DFT results

Within r2SCAN+rVV10, the reaction HBr(g) → Br(surface) + 1/2 H2(g) on Br-adsorbed Ir(111) (θ = 11.8 Br/nm², initially adsorbate-free surface) (surface unit cell of 0.76 nm²) (remark: this method missed its lab check; a rebuilt layer, which a real surface needn't reach) is found to have an average reaction energy from zero to this coverage of -0.77 eV.
The band of the Si-H stretch of SiH bonded to Cl and two Si (one mode per cell) at the reacting site before the step Cl* + H* → HCl(g) (with one atom from each of two neighbouring top atoms that aren't dimerised (SiH-Cl and SiH-H); each site atom also has an outer H) on otherwise H-terminated Si(001)-2×1 (2.4 nm² supercell) was studied in r2SCAN+rVV10, where its mean bond length ⟨r⟩ of the stretching bonds equals 1.490 angstrom and its interatomic force constant along the bond axis, from the Cartesian Hessian equals 15.8 eV/Å².
Within r2SCAN+rVV10//rev-vdW-DF2, the reaction MoN* → Mo* + N* on Mo/N-terminated β-Mo2N(001) (remark: this method puts whole depositions too far uphill) is found to have a reaction energy with each species adsorbed separately of 0.42 eV.
Within B2GP-PLYP-D3(BJ)//ωB97X-D3(BJ), the gas-phase dissociative ionization e⁻ + NbF5(CO) → NbF4(CO)⁺ + F + 2 e⁻ (remark: not checked against measurements) is found to have a thermochemical reaction threshold ΔE(0 K) of 13.04 eV.
Within HSE06 ΔSCF on r2SCAN+rVV10 geometries, a surface N atom (bonded to 2 Si, and to F of the adsorbate; 2.8 Å below the adsorbate-free surface's top heavy atom) beside reacted F2 (split into F (on N) and F (on Si)) on β-Si3N4(0001) with 6.0 F and 6.0 NH per nm² (0.67 nm⁻² coverage) (remark: its lab check passed, but had no case like this; other products may be lower; less sure, as electrons probably drifted into a level that the hole pulls down) is found to have an EB(N 1s) (adsorbate-free surface E_vac = 0, calibrated to one experimental line) of 405.17 eV and a N 1s binding energy shift relative to the substrate peak of 2.37 eV.
Within CCSD(T)//ωB97X-D3(BJ), gaseous NiCl2(OH2) (name: aquadichloronickel) (remark: not checked against measurements; an electronic state is unsure) is found to have a VIE of 10.74 eV.
Within r2SCAN+rVV10, polar orthorhombic (Pca21) Hf0.5Zr0.5O2 with Te on 6.25% of the cation sites (stress-free, one quasi-random Hf15Zr15Te2O64 cell) is found to have a crystal volume per cation-sublattice site of 33.83 Å3 and a ⟨δ_polar⟩ of the anions from fluorite sites of 0.279 angstrom.
the gas-phase reaction [Cu(NH2)]2 → 2 Cu(NH2) was studied in a collision-limit estimate on ωB97M-V//PBE0-D3(BJ) (remark: not checked against measurements), where its upper-bound log10 k(p→∞) at 200 °C, with k in s⁻¹ equals -7.7, its upper-bound log10 k(p→∞) at 300 °C, with k in s⁻¹ equals -3.2 and its upper-bound log10 k(p→∞) at 400 °C, with k in s⁻¹ equals 0.0.
thermal ALD of CoSi2 on Si-terminated CoSi2(111) using Co2(CO)8, SiHCl3 and H2 in sequence (doses: 10 Pa for 2 s then 100 Pa for 10 s then 100 Pa for 10 s, with 5 s purges) was studied in a mean-field microkinetic model on r2SCAN+rVV10//rev-vdW-DF2 (worse than guessing on published processes) (remark: this model missed its lab check; growth from the precursor alone may be false; the model has no sink for the precursor's carbon, so any that stays limits growth; unlimited, CVD-like growth from an endless supply of gas, off the film's composition, with solid C favoured), where its net per-cycle Co growth at 400 °C equals 7.1 atoms/nm² and its net per-cycle Si growth at 400 °C equals 2.8 atoms/nm².
Within r²SCAN, an O atom (bonded to 4 In; 2.73 Å from the defect) at an O vacancy holding one H (charge +1; as H on metal; the missing O was bonded to 3 In; nearest metals In at 1.9 Å, In at 2.2 Å, In at 2.8 Å, In at 3.3 Å and In at 3.6 Å) in amorphous multicomponent oxide with In, Ga and Zn cations in a mole ratio of 10:1:1 (remark: such values missed their lab check; a learned potential made the glass) is found to have a ¹⁷O NMR quadrupolar coupling parameter C_Q of 2.27 MHz and an asymmetry parameter η of the electric field gradient tensor of 0.53.
a near-interface dangling-bond defect on a Si atom bonded to two other Si atoms and one O, in Al-doped HfO2/SiO2 on (001) silicon (at a depth of 0.6 Å in Si, measured from interface 1 between its upper (001) face and SiO2) was studied in HISS (remark: one site in one model; the same calculation in HSE06 failed its lab check), where its thermodynamic transition level ε(+1/0) relative to the Si valence band maximum equals 0.42 eV.
Within transition-state theory on rev-vdW-DF2//r2SCAN+rVV10, the reaction O-[C4H12NSi]* + Ru(dmpd)2 → O-Ru(dmpd)* + [C4H12NSi]dmpd (Ru(dmpd)2 = bis(2,4-dimethylpentadienyl)ruthenium) at a full inhibitor layer of bis(dimethylamino)dimethylsilane (bound by SiMe2(NMe2)2 + H* → SiC4H12N* + C2H7N; 2.1 per nm²), less one molecule per cell, on amorphous SiO2 with 4.1 OH per nm² (1.45 nm² cell, gas at 10 Pa) (remark: not checked against measurements; from a constrained structure, not a true saddle; one patch of a glass that a learned potential made; the reference layer relaxed to a lower form; the slab has a lower form; with estimated vibrations) is found to have a base-10 logarithm of the unimolecular rate constant from the adsorbed state in s⁻¹ at 250 °C of -31.2.
Interstitial As in 1T-HfS2 (P-3m1) was studied in HSE (remark: the guest may have taken a host atom's site), where its As–S nearest-neighbour bond length for charge +3 equals 2.29 angstrom.
Within PBEsol on r2SCAN+rVV10 geometries, perovskite-phase CaTiO3 with Mg occupying 1 of the Ca sites in 8 formula units (stress-free, space group Pm, pseudocubic axes a ≤ b ≤ c) (remark: not checked against measurements) is found to have a ⟨Z*aa⟩ of Ti of 6.92 e, a mean Born charge of titanium in the b direction of 6.81 e, an average c-axis Born charge of titanium of 6.39 e, a ⟨Z*aa⟩ of O of -3.11 e, a mean Born charge of oxygen in the b direction of -3.07 e and an average c-axis Born charge of oxygen of -2.93 e.
an isolated pair of neutral Cu atoms (lowest electronic state found, head-on collision, by centre-of-mass energy) was studied in scalar-relativistic r2SCAN (remark: not checked against measurements), where its distance of closest approach at 1 eV equals 1.659 angstrom, its distance of closest approach at 3 eV equals 1.574 angstrom, its distance of closest approach at 10 eV equals 1.411 angstrom, its distance of closest approach at 30 eV equals 1.212 angstrom, its distance of closest approach at 100 eV equals 0.973 angstrom and its distance of closest approach at 300 eV equals 0.759 angstrom.
An ordered monolayer of the phosphonic acid C10H6F17O3P (R-PO(OH)2 → RPO3H* + H*, R = 1H,1H,2H,2H-perfluorodecyl, H* on a surface anion) on bare m-HfO2(-111) surface (3-molecule cell, 3.44 molecules/nm²) was studied in rev-vdW-DF2 (remark: this kind of calculation missed its lab check), where its film thickness from the topmost atom of the uncoated substrate to the topmost atom of the monolayer, ignoring hydrogen equals 14.2 angstrom.
Within TASK, H_i near the interfaces of the Hf0.5Zr0.5O2/SiO2/Si(001) stack (1.5 Å into the amorphous Hf0.5Zr0.5O2 from interface 3, the second interface of SiO2 with Hf0.5Zr0.5O2, bonded to 1 O at charge +1, bonded to 1 Hf at charge -1) (remark: one site in one model; the same calculation in HSE06 missed its lab check) is found to have a U_eff = E(q+1) + E(q−1) − 2E(q) at q = 0 of -3.25 eV.
Within r2SCAN-D4//ωB97X-D3(BJ), the gas-phase silylation Pt(MeCp)(CH3)3 + SiH4 → Pt(SiH3)(CH3)3 + MeCpH (MeCpH: 1-methylcyclopentadiene) (remark: not checked against measurements; a species has a lower, rearranged form) is found to have a heat of reaction ΔH at 298 K of 73.4 kJ/mol.
Within RPBE//rev-vdW-DF2, CCO adsorbed on the Mo (111) facet (remark: the same calculation in rev-vdW-DF2 missed its lab check) is found to have a reaction energy to form it from the gases CH4, H2O and H2 of 2.26 eV.
a coherent, periodic (111) multilayer of perovskite-phase SrTiO3 and LaAlO3 (3/1 cation-plane stacking, zero stress, P1 symmetry, pseudocubic a ≤ b ≤ c) was studied in DFT-LDA (remark: not checked against measurements; the cell is polar, so this may be a frozen ferroelectric's response; omits the quantum motion that keeps real SrTiO3 non-polar), where its point-charge polarization with formal ionic charges equals 3.9 μC/cm2.
the reaction Ir(acac)(CO)2(g) → Ir(s) + 13/4 C(s) + 2 CO2(g) + 7/4 CH4(g) (acac: acetylacetonate) was studied in optB88-vdW//rev-vdW-DF2 (remark: this method missed its lab check, putting depositions too far uphill), where its reaction energy (electronic) equals -2.44 eV, its reaction Gibbs energy at 200 °C with all gaseous species at partial pressures of 1 bar equals -4.08 eV, its reaction Gibbs energy at 300 °C with all gaseous species at partial pressures of 1 bar equals -4.39 eV and its reaction Gibbs energy at 400 °C with all gaseous species at partial pressures of 1 bar equals -4.69 eV.
Zr(NMe2)4 adsorbed on TiN(111), with a full layer of O in the places of the next N, and H on one O in three (molecularly adsorbed at 0.62 per nm²) was studied in r2SCAN+rVV10 (remark: an idealized termination; at best metastable, as a reacted form is lower in r2SCAN+rVV10), where its shortest nonbonded H···Ti distance between adsorbate H and surface Ti equals 3.23 angstrom, its largest change in d(Zr–N) from the free to the adsorbed molecule equals 0.019 angstrom and its largest change in d(C–H) from the free to the adsorbed molecule equals 0.011 angstrom.
the Al vacancy on Al-terminated L12 Al3Zr(110) (ideal surface with the energetically preferred termination) was studied in RPBE (remark: the same calculation in r2SCAN missed its lab check on pure metals' adatoms), where its migration barrier along [001] equals 0.88 eV, its Q∥ (E_f + Em) for diffusion parallel to [001], stoichiometric crystal at 300 °C equals 1.16 eV, its migration barrier across [001] equals 0.94 eV and its diffusion activation energy normal to [001], including the defect formation energy, for the stoichiometric crystal at 300 °C equals 1.22 eV.
the aqueous cleavage of the Ge-Si bond of Ge(OSiH3)3-SiH3 (a cluster model of SiGe under its native oxide) by F⁻ (3 additional explicit H₂O, etchant at 1 mol L⁻¹, associative reaction path) was studied in ωB97M-V/SMD//B3LYP-D4 (remark: this method missed its lab check), where its electronic energy of the reactant complex relative to the isolated reactants equals -39.1 kJ/mol, its electronic energy of the adduct intermediate relative to the separated reactants equals -64.5 kJ/mol, its electronic energy of the second transition state relative to the separated reactants (Ge-O forms, Ge-Si breaks and H transfer) equals 85.0 kJ/mol and its electronic energy of the post-reactive complex measured from the reactants at infinite separation equals -85.4 kJ/mol.
An In atom (neighbours O at 2.01, 2.11, 2.13 and 2.22 Å; nearest metal In at 3.15 Å; 2.02 Å from the defect) at an O vacancy (charge +1; the missing O was bonded to 2 In and 1 Zn; nearest metals Zn at 2.0 Å, In at 2.0 Å, In at 2.0 Å, In at 3.6 Å and Zn at 3.6 Å) in amorphous In-Zn oxide (In:Zn = 2:1) was studied in LAK on r2SCAN geometries (remark: not checked against measurements; a learned potential made the glass; the structure isn't a minimum in HSE06; it may ionize in a larger cell; the isotropic part lacks core polarization; this form is never the stable one in HSE06), where its A_iso(¹¹⁵In) equals 94.0 MHz, its smallest-magnitude eigenvalue of the In-115 hyperfine matrix equals 79.0 MHz, its intermediate-magnitude principal value of the ¹¹⁵In hyperfine tensor equals 80.0 MHz and its principal ¹¹⁵In hyperfine coupling constant of greatest magnitude equals 122 MHz.
Within r2SCAN+rVV10 on rescaled r2SCAN geometries, O diffusing interstitially in Pt (Fm-3m) (remark: the same calculation in r2SCAN missed its lab check on diffusivities; run without spin, though r2SCAN would give the crystal moments) is found to have an activation barrier for 3D migration neglecting zero-point vibrational energy of 1.67 eV and an energy barrier to diffusion in 3D with zero-point vibrational energy from r2SCAN of 1.63 eV.
Si(OH)F2–OSiH3 + H2O (aqueous Si–O cleavage assisted by HF, SiO2 cluster model) (3 additional explicit H₂O, etchant at 1 mol L⁻¹, associative reaction path) was studied in LC-ωPBE-D3(BJ)/SMD//B3LYP-D4 (remark: this method missed its lab check), where its free energy of the pre-reaction complex with respect to the isolated reactants at 25 °C equals 19.5 kJ/mol, its G_rel of the 1st TS (forming Si–O bond, 25 °C, zero at separated reactants) equals 46.2 kJ/mol, its ΔG of the first intermediate (adduct) vs. separated reactants at 25 °C equals 28.9 kJ/mol, its ΔG(TS2, 3 H transfers) vs. separated reactants at 25 °C equals 45.5 kJ/mol, its Gibbs free energy change from the separated reactants to the second intermediate, an adduct, at 25 °C equals 37.4 kJ/mol and its ΔG(TS3, H transfer) vs. separated reactants at 25 °C equals 50.6 kJ/mol.
Within ωB97M-V//ωB97X-D3(BJ), the gas-phase ion-pair formation e⁻ + C3F8 → n-C3F7⁺ + F⁻ + e⁻ (parent molecule: octafluoropropane) (remark: not checked against measurements) is found to have a thermochemical reaction threshold ΔE(0 K) of 11.03 eV.
layered hexagonal (held flat) AlN with compensating vacancies on 4.17% of the cation sites and compensating vacancies on 4.17% of the N sites (relaxed lattice, Al46N46 simulation cell) was studied in DFT-LDA (remark: not checked against measurements), where its energy referenced to the wurtzite polymorph equals 107.0 meV per formula unit.
Within ωB97M-V//ωB97X-D3(BJ), the gas-phase electron-impact dissociative ionization e + RhH(PF3)3 → RhH(PF3)2⁺ + PF3 + 2e (remark: not checked against measurements) is found to have a thermochemical reaction threshold ΔE(0 K) of 9.57 eV.
Within HSE, an O vacancy with added N near the interface of amorphous SiO2 on amorphous InGaZnO4 (model 2) (0.4 Å into the amorphous SiO2 from interface 1) (remark: one site in one model; includes a wider rearrangement of the stack; not checked against measurements) is found to have a reaction energy of passivation with N2 as the atomic reservoir, EF at midgap of amorphous InGaZnO4 (negative if exothermic) of 1.49 eV and a reaction energy for passivating the defect with NH3 and liberating 3/2 H2, Fermi level at the middle of the amorphous InGaZnO4 band gap (exothermic negative) of 2.60 eV.
An In atom (with a share of the trapped electrons; neighbours O at 2.10, 2.10, 2.37 and 2.57 Å; nearest metal In at 2.84 Å; 3.3 Å from the defect) at interstitial H (charge -1; as a hydroxyl; nearest metals Ga at 2.6 Å, Ga at 2.6 Å, In at 2.8 Å, Ga at 3.1 Å and Ga at 3.1 Å) in amorphous indium gallium oxide with an atomic In:Ga ratio of 1:5 was studied in r2SCAN ΔSCF (remark: not checked against measurements; a learned potential made the glass; metals trap two of the electrons, and in HSE06 such forms are almost never as stable as charge +1; without the cell's charged background, about 0.2 eV higher per unit of positive charge), where its In 3d core-level shift (CLS) from the mean In binding energy in the pristine film equals -0.57 eV.